First-principles data

HfO2: polar orthorhombic HfO2 with 1 O, 1 Y and 2 H added, and 1 Hf removed, in charge state +1, structure d3e246 / PBEsol / total energy change from the initial state -0.23 eV
Si host + 1 Al + 1 Si + 1 H (q = +2, config. 324009) / r²SCAN / total energy change from the initial state 0.64 eV
MgO: MgO with 2 B, 1 C and 2 O added, and 2 Mg removed, structure a8ca6b / PBEsol / total energy change from the initial state -11.23 eV
Ge: the Ge(001) surface with 3 P and 3 H added, structure bea7df / r²SCAN / total energy change from the initial state -0.26 eV
SiC: 4H-SiC with 2 Al and 3 C added, and 2 Si removed, in charge state −1, structure 78f1b0 / PBEsol / total energy change from the initial state -0.61 eV